Calculated properties

formula & case & method & remark & result \\
\hline
gaseous HfCp2Br2 & name: dibromobis(cyclopentadienyl)hafnium & ωB97X-D3(BJ) & - & Hirshfeld charge of the hafnium atom 0.48 e; Hirshfeld charge of each Cp ring 0.01 e; Hirshfeld partial charge on each bromine atom -0.25 e \\
gaseous Hf(NMe2)(OH)3⁺ & doublet, cation of: (dimethylamido)trihydroxohafnium & ωB97X-D3(BJ) & - & Hirshfeld charge of the hafnium atom 0.97 e; sum of Hirshfeld atomic charges in the dimethylamido ligand 0.48 e; Hirshfeld charge on each OH ligand -0.15 e; Hirshfeld spin density on Hf 0.03; Hirshfeld spin density on the NMe2 ligand 0.95; ρ_spin per OH ligand (Hirshfeld) 0.00 \\
gaseous Hf(EtCp)(NMe2)3⁺ & doublet, cation of: tris(dimethylamido)(ethylcyclopentadienyl)hafnium & ωB97X-D3(BJ) & - & Hirshfeld charge of the hafnium atom 0.62 e; Hirshfeld partial charge on the C5H4Et ligand 0.15 e; q_min (Hirshfeld, one NMe2 ligand) -0.08 e; max. Hirshfeld charge per NMe₂ ligand 0.36 e; Hirshfeld spin density on Hf -0.01; Hirshfeld spin population on the ethylcyclopentadienyl ligand 0.05 \\
gaseous HfF3(OH) & name: trifluoro(hydroxo)hafnium & ωB97X-D3(BJ) & - & Hirshfeld charge of the hafnium atom 1.01 e; Hirshfeld partial charge on each fluorine atom -0.28 e; Hirshfeld charge of the hydroxo ligand -0.18 e \\
gaseous HfOI2 & name: diiodooxohafnium & ωB97X-D3(BJ) & - & Hirshfeld charge of the hafnium atom 0.78 e; Hirshfeld charge of the oxygen atom -0.47 e; Hirshfeld partial charge on each iodine atom -0.16 e \\
gaseous Hf(OEt)⁺ & singlet, cation of: ethoxohafnium & ωB97X-D3(BJ) & - & Hirshfeld charge of the hafnium atom 0.95 e; Hirshfeld group charge q(OEt) 0.05 e \\
gaseous Hf(OMe)3(SMe)⁻ & doublet, anion of: (methanethiolato)trimethoxohafnium & ωB97X-D3(BJ) & the ion is at best metastable & Hirshfeld charge of the hafnium atom 0.43 e; least positive Hirshfeld partial charge on a methoxide ligand -0.35 e; highest charge on one methoxido ligand from Hirshfeld population analysis -0.34 e; Hirshfeld charge on the methanethiolato ligand -0.39 e; Hirshfeld spin density on Hf 0.84; minimum Hirshfeld spin population on a single methoxide ligand 0.03 \\
gaseous HfF4(SMe2)⁻ & doublet, in loosely held pieces, anion of: (dimethyl sulfide)tetrafluorohafnium & ωB97X-D3(BJ) & - & Hirshfeld charge of the hafnium atom 0.68 e; minimum Hirshfeld charge on a single F atom -0.34 e; maximum Hirshfeld partial charge among the F atoms -0.32 e; Hirshfeld spin density on Hf 0.01; minimum Hirshfeld spin population on any F atom 0.00; maximum Hirshfeld atomic spin population for F 0.01 \\
gaseous HfCl2I⁺ & singlet, cation of: dichloroiodohafnium & ωB97X-D3(BJ) & - & Hirshfeld charge of the hafnium atom 0.96 e; Hirshfeld partial charge on each chlorine atom -0.04 e; Hirshfeld charge of the iodine atom 0.11 e \\
gaseous HfCpBr⁺ & doublet, cation of: bromo(cyclopentadienyl)hafnium & ωB97X-D3(BJ) & - & Hirshfeld charge of the hafnium atom 0.85 e; Hirshfeld charge on the Cp ligand 0.21 e; Hirshfeld charge of the bromine atom -0.06 e; Hirshfeld spin density on Hf 0.86; total Hirshfeld spin population of the C5H5 fragment 0.13; Hirshfeld spin density on Br 0.01 \\
gaseous Hf(SiH3)4⁺ & doublet, rearranged, cation of: tetrakis(silyl)hafnium & ωB97X-D3(BJ) & - & Hirshfeld charge of the hafnium atom 0.53 e; Hirshfeld spin density on Hf 0.61 \\
gaseous HfCl(OH)⁺ & doublet, cation of: chloro(hydroxo)hafnium & ωB97X-D3(BJ) & - & Hirshfeld charge of the hafnium atom 1.11 e; Hirshfeld charge of the chlorine atom -0.05 e; Hirshfeld charge of the hydroxo ligand -0.06 e; Hirshfeld spin density on Hf 0.97; Hirshfeld spin density on Cl 0.02; Hirshfeld spin population of the OH ligand 0.01 \\
gaseous Hf(EtCp)(NMe2)⁺ & doublet, rearranged, cation of: (dimethylamido)(ethylcyclopentadienyl)hafnium & ωB97X-D3(BJ) & - & Hirshfeld charge of the hafnium atom 0.58 e; Hirshfeld spin density on Hf 0.80 \\
gaseous HfCpMe⁻ & doublet, anion of: (cyclopentadienyl)(methyl)hafnium & ωB97X-D3(BJ) & - & Hirshfeld charge of the hafnium atom -0.01 e; Hirshfeld charge on the Cp ligand -0.55 e; Hirshfeld (stockholder) charge of the coordinated methyl group -0.44 e; Hirshfeld spin density on Hf 0.78; total Hirshfeld spin population of the C5H5 fragment 0.21; Hirshfeld spin on the Me ligand 0.00 \\
gaseous Hf(OMe)4⁺ & doublet, cation of: tetramethoxohafnium & ωB97X-D3(BJ) & - & Hirshfeld charge of the hafnium atom 0.97 e; least positive Hirshfeld partial charge on a methoxide ligand -0.11 e; highest charge on one methoxido ligand from Hirshfeld population analysis 0.37 e; Hirshfeld spin density on Hf 0.01; minimum Hirshfeld spin population on a single methoxide ligand 0.02; max Hirshfeld ρ_spin(OMe) over individual ligands 0.95 \\
gaseous HfCl3(Me-amd) & name: trichloro(N,N'-dimethylacetamidinato)hafnium & ωB97X-D3(BJ) & - & Hirshfeld charge of the hafnium atom 0.65 e; minimum Hirshfeld charge on a single Cl atom -0.24 e; maximum Hirshfeld partial charge among the Cl atoms -0.21 e; Hirshfeld charge on the N,N'-dimethylacetamidinato ligand 0.02 e \\
gaseous HfCp2F⁻ & singlet, anion of: bis(cyclopentadienyl)fluorohafnium & ωB97X-D3(BJ) & - & Hirshfeld charge of the hafnium atom 0.30 e; Hirshfeld charge of each Cp ring -0.47 e; Hirshfeld charge of the fluorine atom -0.35 e \\
gaseous HfCl2(NEtMe)⁻ & singlet, anion of: dichloro(ethylmethylamido)hafnium & ωB97X-D3(BJ) & - & Hirshfeld charge of the hafnium atom 0.04 e; Hirshfeld partial charge on each chlorine atom -0.35 e; net charge on the NEtMe moiety from Hirshfeld population analysis -0.33 e \\
gaseous HfH4 & name: hafnium tetrahydride & ωB97X-D3(BJ) & - & Hirshfeld charge of the hafnium atom 0.75 e; Hirshfeld partial charge on each hydrogen atom -0.19 e \\
gaseous Hf(OiPr)4 & name: tetraisopropoxohafnium & ωB97X-D3(BJ) & - & Hirshfeld charge of the hafnium atom 0.82 e; Hirshfeld charge on each isopropoxo ligand -0.21 e \\
gaseous HfCp2⁻ & quartet, anion of: bis(cyclopentadienyl)hafnium & ωB97X-D3(BJ) & more diffuse functions might bind the anion more & Hirshfeld charge of the hafnium atom 0.02 e; Hirshfeld charge of each Cp ring -0.51 e; Hirshfeld spin density on Hf 1.94; Hirshfeld spin population on each cyclopentadienyl ligand 0.53 \\
gaseous HfCl3⁺ & singlet, cation of: hafnium trichloride & ωB97X-D3(BJ) & - & Hirshfeld charge of the hafnium atom 1.08 e; Hirshfeld partial charge on each chlorine atom -0.03 e \\
gaseous Hf(NMe2)3(OiPr)⁻ & doublet, anion of: tris(dimethylamido)(isopropoxo)hafnium & ωB97X-D3(BJ) & the ion is at best metastable & Hirshfeld charge of the hafnium atom 0.49 e; q_min (Hirshfeld, one NMe2 ligand) -0.42 e; max. Hirshfeld charge per NMe₂ ligand -0.34 e; Hirshfeld charge of the isopropoxy group -0.39 e; Hirshfeld spin density on Hf 0.69; minimum Hirshfeld-partitioned net spin population of an N(CH₃)₂ ligand 0.03 \\
gaseous Hf(NH2)2(NMe2)2⁺ & doublet, cation of: diamidobis(dimethylamido)hafnium & ωB97X-D3(BJ) & - & Hirshfeld charge of the hafnium atom 0.83 e; stockholder (Hirshfeld) charge on each amido group -0.12 e; q_min (Hirshfeld, one NMe2 ligand) 0.01 e; max. Hirshfeld charge per NMe₂ ligand 0.39 e; Hirshfeld spin density on Hf -0.01; Hirshfeld spin population per amido ligand 0.00 \\
gaseous Hf(NMe2)4⁻ & doublet, anion of: tetrakis(dimethylamido)hafnium (TDMAH) & ωB97X-D3(BJ) & the ion is at best metastable & Hirshfeld charge of the hafnium atom 0.49 e; q_min (Hirshfeld, one NMe2 ligand) -0.42 e; max. Hirshfeld charge per NMe₂ ligand -0.33 e; Hirshfeld spin density on Hf 0.70; minimum Hirshfeld-partitioned net spin population of an N(CH₃)₂ ligand 0.04; maximum Hirshfeld spin population on a single dimethylamido ligand 0.13 \\